First-principles data

HSE06 predicts that antimony on the sulfur site in cinnabar (HgS) [P3221] (1 in every 12 substituted) has a theoretical HOMO-LUMO gap of 0.854 eV, a net magnetic moment of the simulation cell (spin only) of 1 μ_B and a largest local spin magnetic moment μ_spin of 0.324 μ_B.
r2SCAN predicts that the zincblende AlN(110) surface (film 9.3 angstroms in thickness) has a theoretical band-gap energy of 3.11 eV. In the lab, bulk AlN (zinc blende, F-43m) shows a band gap of 5.34 eV (indirect).
PBE0 predicts that monoclinic Mg5Se2Te3 [C2/m] has a theoretical widest band gap in the vicinity of the Fermi level of 2.377 eV and a theoretical HOMO-LUMO gap of 2.377 eV.
PBEsol predicts that the chalcopyrite CuGaSe2(110) surface (film 5.9 angstroms in thickness) has an ionisation energy of 5.33 eV.
PBE gives the cubic SrHg(110) surface [Pm-3m] (film 14.2 angstroms in thickness) a mean distance to the closest neighbouring atom of 3.418 Å, a film thickness (nucleus to nucleus) of 11.34 Å and a closest atom–atom distance of 3.382 Å.
HSE06 predicts that the NaCl-type RbBr(001) surface (film 13.6 angstroms in thickness) has a theoretical band-gap energy of 5.35 eV. In the lab, bulk RbBr (rocksalt, Fm-3m) shows a band gap of 7.4 eV.
PBE0@PBE gives the alpha-LiAlO2(11-20) surface (film 9.8 angstroms in thickness) a theoretical lowest direct band-gap energy E_dir of 5.916 eV.
PBE+D3 gives the rhombohedral InAlO3(11-20) surface [R3c] (film 7.7 angstroms in thickness) an EA of 4.72 eV.
SCAN gives a nanosheet of HfSeTe an electron work function of 4.75 eV.
PBEsol gives the (10-10) surface of delafossite CuInO2 [R-3m] (4.8 Å film) a surface energy of 1.46 J/m^2.
revPBE predicts that a (10-11) film of Zr (about 10 Å thick, with Hf for the outermost Zr) has a density of states within about 0.2 eV of the Fermi energy of 1.423 states/eV per atom.
HSE06@PBE predicts that the orthorhombic GeSiO4(100) surface [Pmn21] (film 7.0 angstroms in thickness) has an EA of 5.52 eV.
vdW-DF-cx predicts that tetragonal SrCo2As2 [I4/mmm] has a density of states within about 0.2 eV of the Fermi energy of 0.719 states/eV per atom, a spin polarisation in the vicinity of the Fermi level of 23.50 % and a largest local spin magnetic moment μ_spin of 0.454 μ_B.
AM05 gives rocksalt TiN a density of states within about 0.4 eV of the Fermi energy of 0.396 states/eV per atom.
LDA predicts that the hexagonal Mn3Ga(0001) surface [P63/mmc] (film 8.1 angstroms in thickness) has a mean distance to the closest neighbouring atom of 2.354 Å, a film thickness (nucleus to nucleus) of 6.640 Å and a closest atom–atom distance of 2.273 Å.
HSE06@PBE predicts that the zincblende InP(110) surface (film 4.2 angstroms in thickness) has a theoretical lowest direct band-gap energy E_dir of 2.564 eV. In the lab, bulk InP (sphalerite, F-43m) shows a band gap of 1.35 eV (at Γ).